First-principles data

Q: What does rev-vdW-DF2 give for Al(CH3CH(CH2)CH3)3 adsorbed on Al/Sc-terminated Al3Sc(111) precovered with 15.3 Al per nm² (A = 2.03 nm²) (remark: this method missed its lab check on clean surfaces; the surface itself rearranges; an adsorbed state may be short-lived)?
A: The adsorbate binding energy (negative = attractive) is -1.25 eV and the change in adsorption energy relative to the clean surface (positive = weaker binding) is 0.32 eV.

Task: estimate the optB88-vdW//rev-vdW-DF2 result for NH3 adsorbed on NH-precovered Ru(10-15) with 8.9 NH per nm² (A = 1.35 nm²) (remark: the same calculation in rev-vdW-DF2 missed its lab check on clean surfaces).
Answer: adsorbate binding energy (negative = attractive) -0.85 eV and change in adsorption energy relative to the clean surface (positive = weaker binding) 0.48 eV